Computed values

| crystal | system | theory | remark | C_Q(¹¹⁵In) [MHz] |
|---|---|---|---|---|
| a-InGaZnO4 (low density, 4.75 g/cc) | In atom (bonded to 5 O at 2.06 to 2.23 Å), defect-free quenched configuration #3 | HSE06 on r²SCAN geometries | such values missed their lab check, which had only other elements; a learned potential made the glass | -180 |